Computed values

triclinic Y₁₆InRu₁₅O₄₈ (space group P1̄) was studied in DFT (r2SCAN), where its formation energy equals -2.46 eV per atom.
cubic Sc₂AgIn (space group Fm3̄m) was studied in DFT (r2SCAN), where its bulk modulus equals 81 GPa.
Within r²SCAN+rVV10, without spin-orbit coupling, at 300 K, tetragonal NaInGeSe₄ (space group I4̄) is found to have a density-of-states mass of the electrons of 0.29 mₑ and a density-of-states mass of the holes of 2.94 mₑ.
monoclinic Nb₂PdTe₆ (space group C2/m) was studied in rev-vdW-DF2, where its volume equals 26.9 Å³ per atom.
The (30-1) surface of Mg2Ge2As3P (space group C2) was studied in r²SCAN+rVV10, where its ionization energy equals 5.32 eV.
monoclinic Bi₂MnScO₆ (space group C2/c) was studied in r²SCAN+U, where its energy of a vacancy of O in a face equals 1.89 eV.
The (0001) surface of Ca2PdZn (space group R3m) was studied in RPA, on RPBE's structures, where its adsorption energy of CO in the RPA equals -0.44 eV.
Within r²SCAN+D4, a (010) slab of orthorhombic HoTe₃ (space group Cmcm) is found to have a work function of 4.93 eV.
tetragonal Ta₃Ge (space group I4̄) was studied in DFT (r2SCAN), where its calculated band gap equals 0.00 eV. As measured, Ta3Ge (phase not stated) has a band gap of 0 eV (a metal, no gap).
orthorhombic Lu₂Te₃ (space group Fddd) was studied in r²SCAN+rVV10, where its density equals 7.49 g/cm³, its energy above competing phases equals -132 meV/atom and its cohesive energy equals 4.89 eV/atom. In the lab, Lu2Te3 (Fddd) shows a density of 7.8 g/cm³ (orthorhombic, 298 K).
A (111) slab of tetragonal Er₂CuGa (space group P4/mmm) was studied in DFT (r2SCAN), where its surface energy equals 1.34 J/m².
Within DFT (r2SCAN), orthorhombic Na₂Pt₃Ga₅ (space group Ibam) is found to have a volume of 18.1 Å³ per atom.
Within DFT (r2SCAN), a (213̄0) slab of hexagonal CeNiAl (space group P6̄2m) (non-spin-polarized) is found to have a surface energy of 1.55 J/m².
Within r²SCAN+rVV10, orthorhombic Cs₂CdS₂ (space group Ibam) is found to have a bulk modulus of 25 GPa.
A (121̄) slab of monoclinic Dy₂Rh₃Si₅ (space group C2/c) was studied in DFT (r2SCAN), where its work function equals 4.24 eV.
A (0001) slab of trigonal Ge₃TeSe₂ (space group P3̄m1) was studied in r²SCAN+rVV10, where its surface energy equals 0.14 J/m².
Within DFT (r2SCAN), rock-salt CaTe (space group Fm3̄m) is found to have a shear modulus of 26 GPa and a Young's modulus of 65 GPa.
rhombohedral MgZr(BO₃)₂ (space group R3̄) was studied in DFT (r2SCAN), where its volume equals 9.9 Å³ per atom.
Within DFT (r2SCAN), rhombohedral KZn₄P₃ (space group R3̄m) is found to have a shear modulus of 36 GPa and a Young's modulus of 89 GPa.
Within r²SCANh, rhombohedral Zn₈Al₁₅MoO₃₂ (space group R3̄m) is found to have a density of 4.79 g/cm³ and an energy above competing phases of 16 meV/atom.
Within r²SCAN+rVV10, orthorhombic CsLaZnTe₃ (space group Cmcm) is found to have a shear modulus of 11 GPa and a Young's modulus of 27 GPa.
CaAlB3O7 (space group Cmme) was studied in DFT (r2SCAN), where its density equals 3.45 g/cm³, its energy above competing phases equals -5 meV/atom and its cohesive energy equals 6.63 eV/atom. Experimentally, it has a density of 3.37 g/cm³ (johachidolite).
Within r²SCAN+rVV10, a (101̄) slab of triclinic Sr₃Al₃N₅ (space group P1̄) is found to have an ionization energy of 2.59 eV.
Within DFT (r2SCAN), D019 Ti3Ga (space group P63/mmc) (no spin) is found to have a bulk modulus of 125 GPa.